DFT results

1. amorphous indium gallium zinc oxide with an atomic ratio of In:Ga:Zn = 1:2:1, In atom (bonded to 5 O and 1 H; to 5 O without the defect; 1.95 Å from the defect) at an O vacancy holding one H (charge -1; as H on metal; the missing O was bonded to 1 In and 2 Ga; nearest metals Ga at 1.9 Å, In at 2.0 Å, Ga at 2.5 Å, Zn at 2.7 Å and In at 3.1 Å): DFT-r2SCAN (remark: such values missed their lab check, which had only other elements; a learned potential made the glass; metals trap two of the electrons, and in HSE06 such forms are almost never as stable as charge +1; includes a lasting rearrangement of the glass) ¹¹⁵In quadrupolar coupling constant C_Q -243 MHz, EFG tensor asymmetry 0.68
2. substitutional Sc at a lattice site 2.3 Å below the stepped Mo(321) surface: rev-vdW-DF2 (remark: this method missed its lab check on pure metals) substitutional formation energy E_form (Sc supplied by solid scandium, Mo removed to solid molybdenum) -0.18 eV, E_segr from a like site at 4.0 Å depth to this site (negative if exothermic) 0.00 eV
3. (0001) surface of GaN, three quarters of its topmost gallium atoms capped by OH and the remainder by H2O, following adsorption of 3.8 HCl per square nanometer, removal of one surface atom as GaCl3(g), 1.05 nm² cell: rev-vdW-DF2//r²SCAN+rVV10 (remark: not checked against measurements; a rebuilt layer, which a real surface needn't reach; an upper bound; the polar slab has an unscreened field; the starting surface has a lower form) removal energy of the most easily removed site found, with surface species providing any ligands 4.24 eV
4. Si0.5Ge0.5(100)-(2×1):H with one H per dimer atom, B atom (bonded to 4 H, and to Si of the surface) of intact adsorbed BH3, coverage 0.82 per nm²: PBEsol ΔSCF on r²SCAN+rVV10 geometries (remark: not checked against measurements; one random arrangement of the alloy) ΔBE(B 1s) vs. gas-phase BH3 (reference B bonded to 3 H) -5.06 eV
5. SH,H-co-terminated Ge(100)-(2×1), one SH and one H per dimer, with same-side placement of every SH in the row, etch step (*Ge)2(*GeH)Ge(SH) + HBr(g) → (*Ge)(*GeH)GeBr(SH) + *GeH (HBr breaking the Ge-Ge back bond), at a site where one Ge atom starts bonded to S at 2.26, Ge at 2.45, Ge at 2.46, Ge at 2.50 Å, 1.28 nm² cell: r²SCAN+rVV10 Ge-Br separation at the saddle point (bond formed in the reaction) 2.87 angstrom, Ge-H separation at the saddle point (bond formed in the reaction) 2.05 angstrom, Br-H separation at the saddle point (bond broken in the reaction) 2.83 angstrom, Ge-Ge interatomic distance at the saddle point, a bond the reaction breaks 2.77 angstrom, ν_imag of the transition state (lower bound) 869 cm⁻¹
6. short-circuited metal-ferroelectric-metal capacitor with (001)-oriented Pca21 HfO2 and IrAl(110) electrodes, 8 cation planes thick, CsCl-type IrAl strained to fit the film, abrupt single-domain model, polarization counted from cubic fluorite, polarized from bottom to top, with one O moved from the film's outermost layer into the electrode at the bottom interface, one per 79 Å², neutral cell: r²SCAN+rVV10 (remark: not checked against measurements) post-relaxation distance from the vacant lattice site to the closest O 2.34 angstrom, post-relaxation distance from the vacant lattice site to the closest Ir 2.32 angstrom, post-relaxation distance from the vacant lattice site to the closest Hf 2.21 angstrom, post-relaxation distance from the vacant lattice site to the closest Al 1.47 angstrom, shortest O–Ir separation of the relocated O after relaxation 2.06 angstrom, shortest O–Al separation of the relocated O after relaxation 1.84 angstrom
7. ZrSi2 (Cmcm), dissolved Fe, rich limits set by the pure elements or spontaneous vacancies, ignoring other compounds: PBEsol on r²SCAN geometries (remark: the same calculation in r2SCAN missed its lab check; may not be converged with the cell's size; this route is in doubt) equilibrium activation energy Q for diffusion via Zr vacancies in the Zr-rich limit, measured from its lowest-energy site 11.00 eV, Q (V_Zr mechanism, equilibrium, Si-rich, from the most stable site) 6.44 eV
8. reaction Rh(CH2CHCHCH2)(Cp)* → Rh(Cp)* + CH2CHCHCH2* on Rh(111) precovered with 1.9 (Cp) per nm², 1.57 nm² cell: harmonic transition-state theory on optB88-vdW//rev-vdW-DF2 (remark: the same calculation in rev-vdW-DF2 missed its lab check on clean surfaces' barriers; the barrier may be too high, as the path starts above the reactants' lowest state; DFT didn't follow the whole path; may be too fast, as any rise to the separated fragments isn't counted) log10 of the reactive sticking coefficient at 300 °C, neglecting site blocking by the layer -3.1